Simulation summary

According to PBEsol on HSE06 geometries, a C self-interstitial (C_{i}) in 3C-SiC (space group #216) (3C polytype, charge 0, spin 1, about D2d symmetry, nucleus: Si with 4 C at 1.87 to 1.89 Å, 7.33 Å from the atom with the most spin, mean of 8 alike) (remark: not a gapped ground state in this method; the isotropic part lacks core polarization) has a ²⁹Si isotropic hyperfine coupling constant of -4.14 MHz and a ²⁹Si dipolar hyperfine coupling T (A∥ = a_iso + 2T) of -0.10 MHz.

According to DD-PBE0 on HSE06 geometries, Pd on Si's site in diamond cubic Si (space group Fd-3m) (charge +1, spin 1/2, about C3v symmetry, nucleus: Si with 4 Si at 2.34 to 2.35 Å, 2.34 Å from the atom with the most spin, mean of 3 alike) (remark: the isotropic part lacks core polarization) has a ²⁹Si isotropic hyperfine coupling constant of 3.08 MHz and a ²⁹Si dipolar hyperfine coupling T (A∥ = a_iso + 2T) of -1.64 MHz.

At the DD-PBE0 on HSE06 geometries level, the Al–O complex (Al_{Si}–O_{i}) in β-Si3N4 (space group #176) (charge +1, spin 1, about C1 symmetry, nucleus: Si with 4 N at 1.71 to 1.77 Å, 1.77 Å from the atom with the most spin) (remark: the isotropic part lacks core polarization) shows a ²⁹Si isotropic hyperfine coupling constant of 11.5 MHz and a ²⁹Si dipolar hyperfine coupling T (A∥ = a_iso + 2T) of -0.04 MHz.

According to r2SCAN on HSE06 geometries, Mg on the Si site (Mg_{Si}) in α-quartz SiO2 (charge -1, spin 1/2, about C1 symmetry, nucleus: Si with 4 O at 1.57 to 1.64 Å, 3.99 Å from the atom with the most spin) (remark: HSE06, which gave the structure, may spread the hole too far; the isotropic part lacks core polarization) has a ²⁹Si isotropic hyperfine coupling constant of 11.7 MHz and a ²⁹Si dipolar hyperfine coupling T (A∥ = a_iso + 2T) of -0.92 MHz.